Computed values

4H-SiC, defect pair of a silicon vacancy and boron at the carbon position, Si at the h site, C at the k site, total moment 1 μB for q = +2 and 0 μB for q = +1, metastable geometry for q = +1 | HSE06 (remark: it has rearranged away from the named sites; a lower state was found; one charge is never the lowest (negative U); the same atoms are lower as another defect; such values missed their lab check) | free-to-bound emission linewidth at 0 K (electron capture in charge state +2) 0.38 eV | PL band width W(0 K) for hole capture by the +1 state 0.32 eV
w-AlN, defect pair of an aluminum vacancy and magnesium at the aluminum position, total spin moment of 2 μB in the -2 charge state and 1 μB in the -3 charge state | DD-r2SCAN (remark: the pair isn't bound at some charges; such values missed their lab check) | free-to-bound emission linewidth at 0 K (electron capture in charge state -2) 0.58 eV | PL band width W(0 K) for hole capture by the -3 state 0.53 eV
C [Fd-3m], In on C's site, net spin 2 μB at charge +1 and 1 μB at charge 0 | DD-r2SCAN (remark: such values missed their lab check) | free-to-bound emission linewidth at 0 K (electron capture in charge state +1) 0.30 eV
zincblende InP, manganese at the indium position, total spin moment of 4 μB in the 0 charge state and 5 μB in the -1 charge state | HSE06 (remark: depends on the cell's size; such values missed their lab check) | free-to-bound emission linewidth at 0 K (electron capture in charge state 0) 0.10 eV